First-principles data

compound  symmetry  case  method  remark  result
amorphous HfF4  -  reaction Hf* + F* + HBr(g) → HfBr* + HF(g) at a top Hf atom (originally bonded to 6 F), 1.39 nm² cell  rev-vdW-DF2//r2SCAN+rVV10  not checked against measurements; one site of one small amorphous model  reaction energy of the ligand's uptake 0.22 eV
elementary step C2H5* → CH3* + CH2* on the (110) surface of IrAl  -  -  non-spin-polarized r2SCAN+rVV10//rev-vdW-DF2  the same calculation in rev-vdW-DF2 missed its lab check; these minima needn't be the lowest  forward barrier from the local minimum just before the transition state 1.506 eV; reverse barrier from the local minimum just after the transition state 1.098 eV
α-cristobalite SiO2(101) with 4.9 Q³ silanols/nm²  -  C atom (in C5MoO5; bonded to O and Mo; C-O 1.15 Å, C-Mo 1.96 Å) of the adsorbed product of the step Mo(CO)6 → Mo(CO)5* + CO, θ = 0.61 nm⁻²  PBEsol ΔSCF on r2SCAN+rVV10 geometries  not checked against measurements; the product may have lower forms  core-level C 1s binding-energy shift (relative to C bonded to O and Mo in gaseous hexacarbonylmolybdenum) -1.60 eV
LiCu2Ge  #225  r2SCAN-relaxed structure  r2SCAN + Boltzmann transport with a constant mean free path  this method missed its lab check  ordinary weak-field Hall coefficient at 295 K (negative if electron-like) 1.59 ×10⁻¹⁰ m³/C